Calculated properties

| crystal | symmetry | system | functional | result |
|---|---|---|---|---|
| Sc₄Ir₂Au | R3̄m | cadmium substituting for gold, 1 out of 4 | AM05 | density of states within about 0.4 eV of the Fermi energy 0.627 states/eV per atom |
| Y3TaPt12 | P4/mmm | neutral Y vacancy (site 1 of 2), 32-atom cell | DFT (r2SCAN) | density of states within about 0.4 eV of the Fermi energy 0.582 states/eV per atom |
| RuIr₂Cu₂Al₄ | C2 | cobalt substituting for ruthenium, 1 out of 4 | DFT (PBEsol) | density of states within about 0.4 eV of the Fermi energy 0.672 states/eV per atom; spin polarisation of the electronic states near the Fermi level -1.36 %; total spin magnetic moment of the cell 0.621 μ_B; max. atomic spin moment m_s 0.305 μ_B |
| HfZrN2 | P-6m2 | - | AM05 | density of states within about 0.4 eV of the Fermi energy 0.257 states/eV per atom |
| MgNbGa₂ | P4/mmm | aluminum substituting for magnesium, 1 out of 8 | DFT (PBEsol) | density of states within about 0.4 eV of the Fermi energy 0.562 states/eV per atom |
| TiTaNbCo9 | Amm2 | neutral Co vacancy (next to 8 Co, 2 Nb and 2 Ta), 24-atom cell | DFT (r2SCAN) | density of states within about 0.4 eV of the Fermi energy 0.695 states/eV per atom; spin polarisation of the electronic states near the Fermi level -77.28 %; total spin magnetic moment of the cell 11.81 μ_B; max. atomic spin moment m_s 1.424 μ_B |
| AgZnGaSe₃ | P1 | - | BEEF-vdW | density of states within about 0.4 eV of the Fermi energy 0.073 states/eV per atom |
| SrLa₅Ag₆ | Cmmm | - | DFT (r2SCAN) | density of states within about 0.4 eV of the Fermi energy 0.880 states/eV per atom |